DFT results

KLiF2 in Cmcm by r²SCAN -> total magnetic moment per atom 0.00 μB/atom
cubic Rb2MoO4 in Fd-3m by HSE -> theoretical E$_g$^dir 6.18 eV, theoretical band gap in the presence of spin-orbit coupling 6.12 eV
Al$_2$Au$_{14}$Ni$_{43}$ in P$\bar{3}$ by r²SCAN -> volume per atom 12.3 Å3/atom
Au$_2$Ta in Immm by r²SCAN -> enthalpy of formation -0.06 eV/atom
V$_{12}$Ti$_5$PdSr$_6$O$_{48}$ in P$\bar{1}$ by r²SCAN -> volume per atom 14.2 Å3/atom
TaTi$_2$Si$_2$ in P4/mbm by r²SCAN -> theoretical E$_g$ 0.00 eV
W$_3$TeS$_5$ in P321 by a fit to the RPA's screening (on r2SCAN's bands) -> screening parameter 1.35 Å⁻¹
Ba$_2$Na$_2$CsH$_5$I$_2$ in I4/mmm by r²SCAN -> incompressibility 21 GPa
Y2TiSb4F30 in C2/m by r²SCAN -> total magnetic moment per atom 0.00 μB/atom
Bi$_4$O$_7$ in P$\bar{1}$, ion: O, by: vacancy, directions: 1 by a learned potential (on structures that it relaxed and DFT didn't) -> MLIP migration energy for vacancy-mediated O diffusion along the most favorable pathway 0.76 eV
TaInO$_3$ in Pm$\bar{3}$m by r²SCAN -> shear modulus G 103 GPa, tensile modulus 264 GPa
Ba4As2Te in I-42d, (100) surface by r²SCAN -> surface formation energy 0.52 J/m^2
SrCa3Hf4O12 in Pm by r²SCAN -> total magnetic moment per atom 0.00 μB/atom
MgB in R$\bar{3}$m by r²SCAN -> theoretical density 2.31 g/cm3, cohesive energy (E$_{coh}$) 4.08 eV/atom, DOS(E$_F$) 0.225 per eV per atom
Y$_2$Cu$_2$O$_3$HSeS in R3m by r2SCAN+D4 -> incompressibility 84 GPa
calcite-type GaBO3 in R-3c by HSE -> theoretical E$_g$ 6.26 eV
AlGaBe$_2$SbAsTe$_2$ in R3m by r2SCAN+rVV10 -> enthalpy of formation -0.38 eV/atom
V$_2$TiO$_7$ in C2 by r2SCAN, harmonic -> lowest Γ-point optical phonon frequency (r2SCAN, negative if imaginary) 104 cm^-1, highest q = 0 phonon frequency from the analytic part of the r2SCAN dynamical matrix 979 cm^-1, lowest r2SCAN vibrational frequency among modes that double the unit cell (negative for an imaginary mode) 50 cm^-1, frequency of the leading phonon instability in r²SCAN (negative, 0 if no mode is unstable) 0 cm^-1, r²SCAN maximum phonon frequency ω$_{max}$ 1021 cm^-1, ⟨ω$_{ph}$⟩ (r2SCAN) 406 cm^-1
ScY$_3$O$_6$ in Ia$\bar{3}$, point defect $\mathrm{H_{i}}$ by r2SCAN, against HSE06's band edges -> defect formation energy of the +1 hydrogen interstitial at the valence band edge with respect to gaseous H$_2$ -2.02 eV
WCo2Ru in Cmcm by r²SCAN -> shear modulus G 146 GPa, tensile modulus 367 GPa
Mn$_2$ZnCaN$_4$ in R3m by r²SCAN -> maximum magnetic moment on an individual atom 2.71 Bohr magnetons, spontaneous magnetization 0.00 T, energy change from FM to the most stable non-FM ordering -3 meV per magnetic atom
ZnCd$_3$O$_4$ in Pmn2$_1$ by r2SCAN+rVV10 -> volume per atom 12.6 Å3/atom
Ni$_{16}$V$_6$Si$_7$ G-phase, compare: elements by RPBE -> volume V from the Hammer–Hansen–Nørskov functional (RPBE) 11.98 Å3/atom, RPBE formation energy -0.452 eV/atom, maximum local magnetic moment (RPBE) 1.42 Bohr magnetons
RhPtSbTe$_3$ in P2$_1$ by r2SCAN+rVV10 -> volume per atom 23.1 Å3/atom
LiBiO2(OH)2 in P21/c, (21-1) surface by r2SCAN+D4 -> surface formation energy 0.80 J/m^2
Al$_3$TlAu$_2$ in R$\bar{3}$m by r²SCAN -> volume per atom 21.0 Å3/atom
TlBO$_2$ in P4$_1$ by r2SCAN+rVV10 -> enthalpy of formation -1.98 eV/atom
Mo$_5$AgBa$_4$O$_{20}$ in P$\bar{1}$ by r2SCAN+U -> theoretical E$_g$ 0.89 eV
Al$_2$IrFe in Fm$\bar{3}$m by r²SCAN -> enthalpy of formation -0.64 eV/atom
Mg5TeSe3S in R3m, elements: metals by HSE06+D3 -> E$_{form}$ of the lowest-energy stoichiometric antisite pair 6.47 eV
Al$_2$Tb$_3$Pr$_3$Br$_6$(010) surface in Fmmm by r²SCAN -> r2SCAN E$_{ads}$(H$_2$, molecular) -0.32 eV
AlLaLi$_2$O$_4$ in P3$_1$21 by HSE -> theoretical E$_g$^dir 5.58 eV, theoretical density 4.46 g/cm3, energy relative to competing phases 38 meV per atom